First-principles data

Within HISS, nitrogen substituting for oxygen in amorphous indium zinc oxide with In:Zn = 5:1 (in place of an O atom that had three In neighbors at 2.05, 2.09 and 2.09 Å, Fermi level at the bottom of the conduction band, with 1/2 N2 and 1/2 O2 as references) (remark: a learned potential made the glass; not checked against measurements, and a related check on crystals missed; a single hole may be bound too weakly; one site in one model; may include the glass's own relaxation) is found to have a ΔEf (charge 0) of 4.66 eV.
Within r2SCAN meta-GGA, Mn on Ga's site next to O on N's site in wurtzite GaN (P63mc) (in its lowest form at each charge) (remark: the pair may not be bound; not checked against measurements) is found to have a relaxation volume in charge state +2 with the Fermi level at the valence band maximum of 1.9 Å^3, a relaxation volume in charge state +2 with the Fermi level at the conduction band minimum of 13.3 Å^3, a ∂E^f/∂ε_biax, (001) plane, tensile ε > 0, q = +2, EF = VBM of -129 meV/%, a strain derivative of the defect formation energy for uniaxial stress along [100] (tensile strain positive), charge state +2, EF at the VBM, minimum over defect orientations of -62 meV/% and a strain coefficient of the formation energy (tension positive) for uniaxial loading along [100] with free lateral relaxation, most positive over orientations, charge +2, Fermi level at EV of -8 meV/%.
Within r2SCAN+rVV10, an O vacancy near the interface of SiO2 on GaN(1-100) (0.7 Å into the amorphous SiO2 from interface 1, total charge 0, reaction: the O vacancy + H2 → 2 H on its cations) (remark: one path at one site in one model; an end point may not be fully relaxed; more than one step, with one saddle converged; not checked against measurements) is found to have an energy at the top of the minimum-energy path relative to the unreacted neutral site and isolated H2 of 1.86 eV.
a single interstitial B atom in a-W64B20N16 (atom relaxed after insertion at the largest voids, unweighted mean over sites) was studied in r2SCAN meta-GGA (remark: not checked against measurements; a learned potential made the glass; the glass settled further at some sites), where its dissolution energy relative to bulk B equals -0.25 eV.